{"compound": "diamond cubic Si", "system": "Re on a lattice site, charge 0, spin 1/2, about D2d symmetry, nucleus: Re with 4 Si at 2.37 Å, part of the defect and with the most spin", "method": "r²SCAN on HSE06 geometries", "remark": "a mean over unlike nuclei or directions", "Voronoi spin population of the atom [electrons]": 0.781}